α-TeO₂, Cr-for-Te substitution (Cr_Te) by r2SCAN meta-GGA → N_unpaired (q = +2) 0.0, N_unpaired (q = +1) 1, N_unpaired (q = 0) 2, N_unpaired (q = -1) 3, N_unpaired (q = -2) 4, on-site magnetic moment of Cr in the +1 charge state, integrated over the PAW sphere 0.93 μB
Si-terminated Mo₃Si(110) with one Mo atom 1.5 Å below the surface replaced by Br, Br moves off-site on relaxation by r2SCAN+rVV10 on rescaled rev-vdW-DF2 geometries (remark: the same calculation in rev-vdW-DF2 missed its lab check on pure metals; metastable, as the impurity lies lower away from the site) → substitution energy ΔE_sub (Br source: HBr gas minus 0.5 H₂, Mo sink: solid Mo) 2.11 eV, impurity segregation energy, E(this site) − E(same site type 4.1 Å deep) -2.99 eV
single Cu adatom at an W-substituted B-type step of Cu(111), with every second edge atom replaced by W by r2SCAN+rVV10 (remark: this method missed its lab check on metal adatoms; the adatom is partly embedded, or the surface buckles under it; the added element's arrangement is assumed) → atomic adsorption energy at the ascending step edge, relative to the free atom (negative if bound) -4.143 eV
amorphous InGaZnO4 (cooled at 270 K/ps), O atom (bonded to 1 In and 2 Ga at 1.84 to 2.18 Å), defect-free, quenched sample 4 by r2SCAN with semicore states (remark: such values missed their lab check; a learned potential made the glass) → C_Q (e²qQ/h) of ¹⁷O 5.95 MHz
CH₂CO(a) → CH₂(a) + CO(a) on the molybdenum (321) surface by optB88-vdW//rev-vdW-DF2 (remark: the same calculation in rev-vdW-DF2 missed its lab check) → Ea from the adsorbed reactant 0.80 eV, transition-state level on the energy profile, with the gas-phase reactant as zero -2.06 eV
gas-phase dissociative ionization e⁻ + InH3(OMe2) → InH2(OMe2)⁺ + H + 2 e⁻ by r2SCAN-D4//ωB97X-D3(BJ) (remark: not checked against measurements) → minimum energy thermochemically required for the reaction at 0 K 8.69 eV
platinum (111) surface with adsorbed SiH, A = 1.29 nm² by rev-vdW-DF2 (remark: the surface itself rearranges) → Φ at 7.0 adsorbates per nm² 4.60 eV, mean Bader partial charge summed over each adsorbate, at 7.0 adsorbates per square nanometer 1.27 e
gaseous BCl2(NMe2), name: dichloro(dimethylamino)borane by ωB97M-V//ωB97X-D3(BJ) (remark: not checked against measurements; the ion is at best metastable) → anion vertical electron detachment energy (VEDE) 0.59 eV
PbAu₂P₂ [Cmcm], after r2SCAN structural relaxation, unit cell with a < c < b by r2SCAN + SOC + Boltzmann transport with a constant mean free path (remark: not checked against measurements) → transverse ordinary magnetoresistance Δρ/ρ0 (three-axis mean, B × mean free path = 100 T·nm) 1.8 %, transverse ordinary magnetoresistance Δρ/ρ0 (three-axis mean, B × mean free path = 1000 T·nm) 45 %, longitudinal orbital magnetoresistance Δρ/ρ at Bℓ = 100 T nm, averaged over three axes 0.40 %, longitudinal orbital magnetoresistance Δρ/ρ at Bℓ = 1000 T nm, averaged over three axes 8.6 %
regular Si–O bond near the a-SiO₂/a-InGaZnO₄ interface (model 2), 2.1 Å into the amorphous SiO2 from interface 1, total charge 0, reaction: Si-O + HF → Si-F + H-O by r2SCAN meta-GGA (remark: one path at one site in one model; may include a change elsewhere in the stack; not checked against measurements) → forward barrier height 1.93 eV, reverse barrier 0.80 eV, reaction energy 1.13 eV
amorphous In-Ga-Zn oxide (In:Ga:Zn = 3:2:1), O atom (bonded to 2 Ga; 3.78 Å from the defect) at an O vacancy (charge 0; the missing O was bonded to 2 In, 1 Ga and 1 Zn; nearest metals Zn at 1.7 Å, Ga at 1.7 Å, In at 2.6 Å, In at 3.0 Å and In at 3.7 Å) by HSE06 on r2SCAN geometries (remark: such values missed their lab check; a learned potential made the glass) → C_Q (e²qQ/h) of ¹⁷O 5.27 MHz
gaseous MgH, name: magnesium monohydride by binary-encounter-Bethe (BEB) theory on Hartree-Fock orbitals with an ωB97M-V threshold (remark: not checked against measurements) → total electron impact ionisation cross-section at 8 eV 0.414 Å², total electron impact ionisation cross-section at 10 eV 1.08 Å², total electron impact ionisation cross-section at 12 eV 1.88 Å², total electron impact ionisation cross-section at 15 eV 2.93 Å², total electron impact ionisation cross-section at 20 eV 3.98 Å², total electron impact ionisation cross-section at 30 eV 4.73 Å²
Ta [Im-3m], strained along the (111) plane normal, no lateral cell relaxation by r2SCAN meta-GGA (remark: past the first instability in r2SCAN) → spacing of the Ta-Ta neighbours stretched most by the load at 45% strain in tension 4.148 Å, spacing of the Ta-Ta neighbours stretched most by the load at 48% strain in tension 4.233 Å, spacing of the Ta-Ta neighbours stretched most by the load at 51% strain in tension 4.319 Å, spacing of the Ta-Ta neighbours stretched most by the load at 54% strain in tension 4.405 Å
MoSi₂ [I4/mmm], vacancy-mediated Ag diffusion, substitutional on the Si site, paired with V_Si by PBEsol on r2SCAN geometries (remark: the same calculation in r2SCAN missed its lab check; may not be converged with the cell's size) → Ea for diffusion at constant cv 0.98 eV
a-SiC:H (42 at.% H, Si₄₀C₄₄H₆₀), reaction Si-H + HCl → Si-Cl + H2 of one molecule with one Si-H bond, at one 1.49 Å bond picked for a low transition state and for a low product, with the attacked Si bonded to 1 H and 3 C, and the leaving H to 1 Si by transition-state theory on r2SCAN+rVV10 (remark: not checked against measurements; the glass is a bond-switching model; no tunnelling or back reaction) → log10 of the frequency factor in s⁻¹ at 25 °C, zero-point term included 13.5, log₁₀ k (k in s⁻¹, from the reactant complex, 400 °C) 8.6, common logarithm of the rate per bond in s⁻¹ at sorption equilibrium with 1 bar of gas at 400 °C 0.6, log10 of the frequency factor in s⁻¹ at 400 °C, zero-point term included 13.3, log₁₀ k (k in s⁻¹, from the reactant complex, 900 °C) 10.6, common logarithm of the rate per bond in s⁻¹ at sorption equilibrium with 1 bar of gas at 900 °C 3.1
gaseous BBrI⁺, singlet, cation of: bromoiodoboron by ωB97X-D3(BJ) → harm. freq. (mode 1/4, ascending) 257 cm^-1, harm. freq. (mode 2/4, ascending) 258 cm^-1, harm. freq. (mode 3/4, ascending) 284 cm^-1, harm. freq. (mode 4/4, ascending) 1205 cm^-1
Co at the Σ11 (113) symmetric tilt boundary about [1-10] in fcc Rh, sitting substitutionally on Rh positions, solute excess counted as 8.35 solute atoms per nm² by LDA + Landauer transport (remark: the same calculation in r2SCAN missed its lab check on pure metals' clean boundaries; what a magnetic solute adds depends strongly on the functional; may not be converged) → specific resistance for spin-up electrons 0.641 fΩ m², AR_↓ 0.677 fΩ m²
heavily doped InAs (F-43m) with 3.7% substitution of In by Ge ([Ge] = 6.6×10²⁰ cm⁻³), neutral dopants in a periodic supercell, lattice constants fixed at the undoped r2SCAN+rVV10 values, without SOC by r2SCAN meta-GGA (remark: not checked against measurements; the doped cell's gap is inverted) → change in energy on doping of the lowest level arising from the conduction band edge splitting -0.243 eV, CB-edge spectral weight in the lowest split level 81 %, energy shift on doping of the second-lowest component of the split conduction band minimum 0.627 eV, spectral weight (split conduction band edge, 2nd-lowest level) 17 %
antipolar orthorhombic (Pbca) ZrO2 with Er on 18.8% of the cation sites and compensating vacancies on 4.69% of the O sites, stress-free, one quasi-random Zr26Er6O61 cell by r2SCAN+rVV10 (remark: the antipolar phase is strongly distorted; a more distorted form of the stress-free antipolar phase is lower) → ECN(Er) 6.8, average bond length of Er 2.287 Å, ECN(Zr) 6.6, average bond length of Zr 2.142 Å, ECN(O) 3.4, average bond length of O 2.162 Å
CF3C(O)CCOH adsorbed on Ir(211) by r2SCAN+rVV10//rev-vdW-DF2 (remark: the same calculation in rev-vdW-DF2 missed its lab check on binding energies) → Gibbs adsorption energy within the harmonic approximation at 200 °C and 10 Pa -3.39 eV, Gibbs adsorption energy within the harmonic approximation at 300 °C and 10 Pa -3.06 eV, Gibbs adsorption energy within the harmonic approximation at 400 °C and 10 Pa -2.74 eV
SiOCH model surface of methylated a-SiO₂ (2.8 Si-CH₃/nm², 1.4 OH/nm²), octylphosphonic acid adsorbed, surface cell area 2.90 nm², p = 10 Pa by transition-state theory on rev-vdW-DF2//r2SCAN+rVV10 (remark: not checked against measurements; one patch of a glass that a learned potential made; the slab may have a lower form) → log₁₀ of the equilibrium fractional surface coverage of the undissociated molecule at 250 °C, reactions excluded -4.2
Ta single atom on pristine 1T-phase PtSe₂ monolayer, free-standing by RPBE on r2SCAN+rVV10 geometries (remark: not checked against measurements) → penetration barrier through the sheet from the landing site 1.22 eV
reactant complex of the gas-phase protolysis Rh(acac)(cod) + CH3OH → Rh(CH3O)(cod) + Hacac, singlet; Hacac: acetylacetone (enol), acac: acetylacetonate, cod: 1,5-cyclooctadiene by ωB97M-V//ωB97X-D3(BJ) (remark: not checked against measurements) → ΔH_298 with respect to the isolated reactants -28.7 kJ mol⁻¹
L12 Ni₃Ge [Pm-3m], r²SCAN geometry by r2SCAN + SOC → vF (Fermi-surface average) 1.82 ×10⁵ m/s